Simulation summary

When an O atom (in C8H21HfN2O2; bonded to C and Hf) of the adsorbed product of the step O-Hf(NEtMe)3* + glycol → O-Hf(NEtMe)2(OCH2CH2OH)* + HNEtMe (earlier: Hf(NEtMe)4 binds at O-H and loses NEtMe as HNEtMe) on α-cristobalite SiO2(101) with 4.9 single silanols per nm² (coverage 0.61 per nm²) is calculated with r²SCAN ΔSCF on r²SCAN+rVV10 geometries (remark: not checked against measurements; the product may have lower forms), the core-level O 1s binding-energy shift (relative to O bonded to H and C in gaseous glycol, a mean over 2 such atoms) is -1.94 eV, the initial-state part of the O 1s shift (relative to O bonded to H and C in gaseous glycol, a mean over 2 such atoms) is 0.11 eV and the final-state (screening) part of the O 1s shift (relative to O bonded to H and C in gaseous glycol, a mean over 2 such atoms) is -2.05 eV.